DFT results

Fr2CuAgS3O (space group Cm) by HISS (remark: doubtful: the cell and its end members may not have kept one structure) -> ΔE_mix vs. Amm2 Fr₂CuAgO₄ and Amm2 Fr₂CuAgS₄ 30.72 meV per atom